rhombohedral Ga₂NAs (No. 160), neutral V(As) center, 28-atom simulation cell; r²SCAN; mean outward displacement of first-shell atoms from the defect site -0.206 Å; largest displacement of a host atom 0.453 Å
monoclinic HfTiPt₂Se₈ (No. 10), neutral V(Se) center (site 2 of 4), 24-atom simulation cell; r2SCAN+D3(BJ); mean outward displacement of first-shell atoms from the defect site 0.035 Å; largest displacement of a host atom 0.047 Å